compound  symmetry  theory  result
Ca2K3O6Ta  C2/m  r²SCAN  quadrupole coupling size (Ta) 635 MHz; highest NQR line (Ta) 136 MHz
AlMnV2  Immm  r²SCAN  quadrupole coupling size (Mn) 29.8 MHz; highest NQR line (Mn) 8.78 MHz; field gradient Vzz (Al) 1.28 ×10²¹ V/m²; field gradient's asymmetry (Al) 0.22; quadrupole coupling size (Al) 4.53 MHz; highest NQR line (Al) 1.34 MHz